First-principles data

[r2SCAN+U] Ca₂Cr₃O₈ [P-1]: mean Ca Bader volume = 12.2 Å^3, mean Cr Bader volume = 6.9 Å^3, mean O Bader volume = 13.4 Å^3
[r2SCAN+rVV10] Sr₂CuAs₂ [C2/m]: intraband plasma frequency = 0.38 eV, root-mean-square Fermi velocity = 2.13 ×10⁵ m/s, ρ_0 × λ = 883 ×10⁻¹⁶ Ω m², smallest principal plasma frequency = 0.23 eV, Drude plasma energy (maximum over directions) = 0.53 eV, ρλ product along the best axis = 507 ×10⁻¹⁶ Ω m²
[r2SCAN+rVV10] Sb₂O₂(SO₄) [P2₁2₁2]: bulk modulus B_0 = 29 GPa
[r²SCAN] Sc₂CuGa₃ [P3m1]: shortest Cu–Ga distance = 2.48 Å, Ga–Ga nearest-neighbor distance = 2.54 Å, shortest Sc–Cu distance = 2.73 Å, shortest Sc–Ga distance = 2.81 Å
[HSE06] Rb3NiO2 [P42/mnm]: largest sphere-integrated Ni moment magnitude = 0.90 Bohr magnetons
[r²SCAN] Ca₃Y₄S₈ [C2/m]: intraband plasma frequency = 3.54 eV, root-mean-square Fermi velocity = 7.11 ×10⁵ m/s, ρ_0 × λ = 28.1 ×10⁻¹⁶ Ω m², smallest principal plasma frequency = 3.20 eV, Drude plasma energy (maximum over directions) = 3.77 eV, ρλ product along the best axis = 25.5 ×10⁻¹⁶ Ω m²
[r2SCAN+rVV10 shifted to the HSE06 gap] BaIn₂Br₆ [R3]: real part of the refractive index at 589 nm with the electric field perpendicular to c = 2.14, n_c(589 nm) = 2.13
[r²SCAN] PtCu7Zn4 [P-1]: average volume per atom = 12.5 Å^3/atom